crystal; symmetry; functional; remark; result
Zn3PtO5; Pmn21; r²SCAN+rVV10; -; "density ρ 7.75 g/cc; formation energy ΔE_cp relative to the most competing phases 10 meV/atom; cohesive energy 4.17 eV per atom"
AlN9; I-4; hybrid DFT (HSE06); -; computed VBM–CBM gap 4.12 eV
Cu8O11; Fdd2; DFT (r2SCAN); -; "density ρ 6.02 g/cc; formation energy ΔE_cp relative to the most competing phases 24 meV/atom; cohesive energy 3.92 eV per atom; total DOS at the Fermi energy 0.27 per eV per atom"
Ag2Pm3; P4/mmm; hybrid DFT (HSE06); 4f levels left out; computed VBM–CBM gap 0.00 eV